Q: What does r²SCAN give for Ti3Co4Al (P4/mmm)?
A: The average DOS within approximately ±0.4 eV of the Fermi level is 0.399 states/eV per atom, the spin polarization near the Fermi level is 81.58 % and the maximum site-projected spin moment is 1.197 μ_B.

Task: estimate the GFN1-xTB (tight binding) result for Nb2WSeS5 (Cm).
Answer: average DOS within approximately ±0.4 eV of the Fermi level 0.679 states/eV per atom

Task: estimate the HSE result for the point defect Ag_Ni in Ni3In (P6_3/mmc) (8.33% Ag substitution) (remark: doubtful: the cells may be in different spin or electronic states, so their differences needn't come from the stated change).
Answer: average DOS within approximately ±0.4 eV of the Fermi level 0.293 states/eV per atom, spin polarization near the Fermi level -7.91 %, total spin moment per cell 8.909 μ_B and maximum site-projected spin moment 0.962 μ_B

Q: What does GGA-PBEsol give for the point defect V_N^× (site 5 of 6) in Ga2B5N6As (Cm) (42-site supercell)?
A: The average DOS within approximately ±0.4 eV of the Fermi level is 0.084 states/eV per atom.

Task: estimate the GGA-PBEsol result for the point defect Na_Hf in HfTa3C2 (P-3m1) (16.7% Na substitution).
Answer: average DOS within approximately ±0.4 eV of the Fermi level 0.518 states/eV per atom

Q: What does HSE give for the point defect Zr_i^× in Zr3Pd4Sb4 (P1) (33-site supercell)?
A: The average DOS within approximately ±0.4 eV of the Fermi level is 0.337 states/eV per atom.

Task: estimate the r²SCAN+SOC result for the point defect v_Zn^× in VPd9Zn2 (P4/mmm) (48-site supercell).
Answer: average DOS within approximately ±0.4 eV of the Fermi level 0.880 states/eV per atom

Task: estimate the GGA-PBEsol result for Zr3Ti2TaN6 (C2/m).
Answer: average DOS within approximately ±0.4 eV of the Fermi level 0.384 states/eV per atom

Task: estimate the BLYP result for P substituting for Ge in Cu2GeSe3 (Cm) (1 in 5).
Answer: average DOS within approximately ±0.4 eV of the Fermi level 0.253 states/eV per atom

Task: estimate the GGA-PBEsol result for BaZn3Ga (I4mm).
Answer: average DOS within approximately ±0.4 eV of the Fermi level 0.565 states/eV per atom

Q: What does mBEEF give for Nb3SnS6 (P6_322)?
A: The average DOS within approximately ±0.4 eV of the Fermi level is 0.335 states/eV per atom.

Task: estimate the HSE03 result for the point defect V_Si^× in Sc4Si3 (I-43d) (28-site supercell).
Answer: average DOS within approximately ±0.4 eV of the Fermi level 0.578 states/eV per atom

Task: estimate the HSE result for rutile iridium dioxide.
Answer: average DOS within approximately ±0.4 eV of the Fermi level 0.369 states/eV per atom

Q: What does AM05 give for the point defect Co_Ni in Ti2NiB2 (P4/mbm) (1 of 8 replaced)?
A: The average DOS within approximately ±0.4 eV of the Fermi level is 0.613 states/eV per atom.

Q: What does rev-vdW-DF2 give for r-TiAl2?
A: The average DOS within approximately ±0.4 eV of the Fermi level is 0.454 states/eV per atom.

Q: What does GGA-PBEsol give for the point defect Ag_Al^× in Ag5Al (P4/mmm) (24-site supercell)?
A: The average DOS within approximately ±0.4 eV of the Fermi level is 0.295 states/eV per atom.

Q: What does MS-PBEl give for the point defect Co_Sb (site 3 of 3) in hexagonal Sb2Te (P-3m1) (1 of 24 replaced)?
A: The average DOS within approximately ±0.4 eV of the Fermi level is 0.304 states/eV per atom.

Task: estimate the optPBE-vdW result for Ti4C2AsP (P-6m2).
Answer: average DOS within approximately ±0.4 eV of the Fermi level 0.545 states/eV per atom

Q: What does GAM give for Mg4CuIn (C2/c)?
A: The average DOS within approximately ±0.4 eV of the Fermi level is 0.391 states/eV per atom.

Q: What does r²SCAN+SOC give for the point defect Ga_Zn (9-fold site) in LaRh2Zn5 (Immm) (1 of 20 replaced)?
A: The average DOS within approximately ±0.4 eV of the Fermi level is 0.458 states/eV per atom.

Task: estimate the r²SCAN+SOC result for the point defect V_La^× (site 2 of 2) in La3Ag3Zn8 (C2/m) (28-site supercell).
Answer: average DOS within approximately ±0.4 eV of the Fermi level 0.536 states/eV per atom

Q: What does HSE give for the point defect Al_B in molybdenum triboride (R-3m) (1 of 24 replaced)?
A: The average DOS within approximately ±0.4 eV of the Fermi level is 0.097 states/eV per atom.

Task: estimate the LDA result for the point defect Ga_Al (site 2 of 3) in FeAl6 (Cmcm) (1 of 24 replaced).
Answer: average DOS within approximately ±0.4 eV of the Fermi level 0.344 states/eV per atom

Task: estimate the TASK result for the point defect V_N^× (site 2 of 2) in Ti5CN4 (I4/mmm) (50-site supercell).
Answer: average DOS within approximately ±0.4 eV of the Fermi level 0.363 states/eV per atom